{"compound": "trigonal ordered Mg0.25Cd0.75S0.75Se0.25", "space_group": "#156", "system": "+1.2% biaxial strain in the (0001) plane", "method": "DFT (r2SCAN)", "remark": "without LO-TO splitting", "highest Γ-point phonon frequency [1/cm]": 317}
{"compound": "orthorhombic Mg2SO", "space_group": "#65", "system": "+5.4% shear strain between [010] and [100]", "method": "r²SCAN+D3(BJ)-ATM", "remark": "without LO-TO splitting", "highest Γ-point phonon frequency [1/cm]": 555}
{"compound": "tetragonal Y2NBi", "space_group": "#129", "system": "-1% biaxial strain in the (110) plane", "method": "PET-OMAD-S (machine-learned potential)", "remark": "without LO-TO splitting", "highest Γ-point phonon frequency [1/cm]": 510}
{"compound": "rhombohedral PbCaK2Br6", "space_group": "#146", "method": "PET-OMAD-S (machine-learned potential)", "remark": "without LO-TO splitting", "highest Γ-point phonon frequency [1/cm]": 179}